Simulation summary

Q: What does DFT (PBEsol) give for the band of the twist of SiH2 bonded to two Ge (one mode per cell) at the reacting site after the step SiH2(g) → SiH2* (at neighbouring atoms of two dimers in one row (bare Ge and bare Ge)) on clean, 2×1-reconstructed (001) face of silicon (cell covering 2.4 square nanometres) (remark: not checked against measurements; the product may have lower forms)?
A: The IR intensity per cell with the field normal to the surface is 0.0 km/mol.

Q: What does r²SCAN+rVV10 give for the band of the rock of CH3 bonded to Si (mixed with the antisymmetric Si-C stretch of CH3 bonded to Si; the 3rd highest in wavenumber of 3 such; 3 modes per cell) at the reacting site after the step O-H* + SiMe3(NMe2) → O-SiMe3* + HNMe2 on dried amorphous SiO2 with strained, exposed Si sites and 1.4 free OH/nm² (cell covering 1.5 square nanometres) (remark: not checked against measurements; one small patch, and a learned potential made the glass; the product may have lower forms)?
A: The IR intensity per cell with the field normal to the surface is 2.0 km/mol.